First-principles data

Crystal	Functional	Spacing [Å]
Pt (001) on a BaO-terminated BaZrO3 (001) substrate	r²SCAN+rVV10	2.45
V (110) on a MgF2 (110) substrate	r²SCAN+rVV10	1.89
Ti(0001) on Hf-ended SrHfO3(010) (orthorhombic perovskite structure)	r²SCAN+rVV10	1.32
Ta(110) on YTaO4(010) (M′-fergusonite structure)	r²SCAN+rVV10	1.42
Pd (001) on an YPO4 (100) substrate	r²SCAN+rVV10	1.88
Ni (001) on a CaWO4 (112) substrate	r²SCAN+rVV10	1.33
Ag(001) on TiO2(101) (anatase structure)	r²SCAN+rVV10	2.20
Nb (110) on a TiO2-terminated BaTiO3 (001) substrate	r²SCAN+rVV10	1.81
Hf(0001) on Li2O(111) (antifluorite structure)	r²SCAN+rVV10	2.57
Ti (0001) on a LiYF4 (112) substrate	r²SCAN+rVV10	1.52
Mo (110) on a Sc2Si2O7 (110) substrate	r²SCAN+rVV10	1.88
Pd (001) on a ZrSiO4 (100) substrate	r²SCAN+rVV10	1.85
Ti (0001) on a SrF2 (111) substrate	r²SCAN+rVV10	1.33
CuZn (110) on an AlF3 (01−12) substrate	r²SCAN+rVV10	2.23
Pd(111) on ZrO2-ended BaZrO3(001) (cubic perovskite structure)	r²SCAN+rVV10	2.30
Ni (111) on a tetragonal zirconia-structured HfO2 (001) substrate	r²SCAN+rVV10	1.67
Ir (001) on a KBr (110) substrate	r²SCAN+rVV10	2.26
TiN (001) on an AlF3 (11−20) substrate	r²SCAN+rVV10	2.07
Fe (110) on a LiTaO3 (10−10) substrate	r²SCAN+rVV10	1.59
TiN (001) on a MgO (001) substrate	r²SCAN+rVV10	2.96
Ru(0001) on La2SiO5(100) (X1 oxyorthosilicate structure)	r²SCAN+rVV10	2.13
Ir (001) on a Sc2Si2O7 (111) substrate	r²SCAN+rVV10	1.61
Ta (110) on a BeO (11−20) substrate	r²SCAN+rVV10	2.08
Cu (111) on a polar orthorhombic hafnia-structured HfO2 (110) substrate	r²SCAN+rVV10	2.06
Pd(001) on KBr(110) (rock salt structure)	r²SCAN+rVV10	2.36
Sn(100) on ThO2(111) (fluorite structure)	r²SCAN+rVV10	2.62
V (110) on a Sr-terminated SrZrO3 (101) substrate	r²SCAN+rVV10	2.35
Cu (111) on a SnO2-terminated BaSnO3 (001) substrate	r²SCAN+rVV10	2.14
TiAl(101) on CaTiO3(100) (orthorhombic perovskite structure)	r²SCAN+rVV10	1.28
Sc (0001) on a K-terminated KMgF3 (001) substrate	r²SCAN+rVV10	2.77
Ni(001) on BaO-ended BaZrO3(001) (cubic perovskite structure)	r²SCAN+rVV10	2.36
TiN (001) on a LiTaO3 (10−10) substrate	r²SCAN+rVV10	1.80